* TiVO₄ (Pmmm), -1.5% biaxial strain in the (001) plane, other dimensions held: DFT (PBEsol) total magnetic moment per atom 0.16 μB per atom
* VSn₂S₆ (P-3m1): HSE03 total magnetic moment per atom 0.11 μB per atom